Computed values

With rev-vdW-DF2, we obtain for gaseous InC9F6H16NO2, the monomer of In2(C7H10F6NO2)2(Me)4 (C7H10F6NO2 has SMILES COCCNCC([O-])(C(F)(F)F)C(F)(F)F) (from the P21/c crystal, 2 f.u. per primitive cell) a lowest harmonic vibrational wavenumber of 19 1/cm.